First-principles data

- AsGa2In2Sb3 (space group P3m1, no. 156): HSE (remark: doubtful: it includes the strain energy of another functional's geometry) formation energy from the elements -0.20 eV atom⁻¹
- CaOSZn (space group Pmm2, no. 25): r²SCAN+rVV10 (remark: doubtful: it includes the strain energy of another functional's geometry) formation energy from the elements -1.77 eV atom⁻¹
- Fe4Ta4TiV3 (space group P2/m, no. 10): r²SCAN formation energy from the elements -0.05 eV atom⁻¹
- Au9Cu (space group P2/m, no. 10): MS-B86bl (remark: doubtful: it includes the strain energy of another functional's geometry) formation energy from the elements 0.00 eV atom⁻¹
- RhSSb (space group P213, no. 198): LDA (remark: doubtful: it includes the strain energy of another functional's geometry) formation energy from the elements -0.71 eV atom⁻¹
- VS (space group Pnma): r²SCAN formation energy from the elements -1.04 eV atom⁻¹ [experimental value: VS (phase not stated): formation enthalpy -0.976 eV/atom (298 K)]
- C2N3Ti3Zr2 (space group C2/m, no. 12): r²SCAN formation energy from the elements -1.60 eV atom⁻¹
- La2PSb2Sc2 (space group I4/mmm, no. 139): r²SCAN-L (remark: doubtful: it includes the strain energy of another functional's geometry) formation energy from the elements -1.21 eV atom⁻¹
- KIBr2 (space group R-3m): GGA-PBEsol formation energy from the elements -1.09 eV atom⁻¹
- LaGe3 (space group R-3m): HSE formation energy from the elements -0.49 eV atom⁻¹
- TiIrO4 (space group I41md): HSE formation energy from the elements -1.91 eV atom⁻¹
- Ge4SeTe3Zn4 (space group P3m1, no. 156): LDA formation energy from the elements 0.05 eV atom⁻¹